Simulation summary

At the optB88-vdW level, Bi at the Sn position (BiSn) in Ge11 Sn1 [Cm] (1 in every 4 substituted) shows a DOS within ~0.4 eV of EF of 0.136 states/eV per atom.

At the r2SCAN level, a neutral Fe-on-Al antisite in Fe2GaAl [Fm-3m] (32-atom cell) shows a DOS within ~0.4 eV of EF of 0.949 states/eV per atom, a near-EF spin polarization of -64.56 %, a net spin magnetisation per cell of 37.3 μB and a maximum site-projected spin moment of 2.836 μB.

At the LDA level, Bi1 Ga2 Sr5 [I4/mcm] shows a DOS within ~0.4 eV of EF of 0.826 states/eV per atom.

At the HSE06 level, Sc at the Ca position (ScCa) (next to 6 Ga and 2 Ni) in Ca3 Ga3 Ni1 [P-1] (1 in every 12 substituted) shows a DOS within ~0.4 eV of EF of 0.477 states/eV per atom.

According to mBEEF, a neutral Ca-on-Ba antisite in BaCaZn2Ge2 [P-3m1] (24-atom cell) has a DOS within ~0.4 eV of EF of 0.229 states/eV per atom.

At the HSE06 level, O at the N position (ON) (site 1 of 2) in Hf1 Mo1 N6 Nb4 [R3] (1 in every 24 substituted) shows a DOS within ~0.4 eV of EF of 0.090 states/eV per atom.

At the r2SCAN+SOC level, Fe at the Ni position (FeNi) in Co2 Ni1 W1 [P4/mmm] (1 in every 8 substituted) (remark: doubtful: the average over energy may be far from the value at the Fermi level itself, and can even change the other way) shows a DOS within ~0.4 eV of EF of 0.752 states/eV per atom.

At the rev-vdW-DF2 level, a neutral missing Pt atom (VPt) (site 2 of 2) in Hf1 Pt3 Se8 [P-3m1] (simulation box of 36 atoms) shows a DOS within ~0.4 eV of EF of 0.352 states/eV per atom.